When a (100) surface slab of MnAl (with a thickness of about 8 Å, orientation given in the ordered crystal's own axes) is calculated with optB86b-vdW+SOC, the density of states within about 0.2 eV of the Fermi level is 0.788 states/eV per atom, the largest spin moment on one atom is 2.655 μB and the largest orbital moment on one atom, in size is 0.024 μB.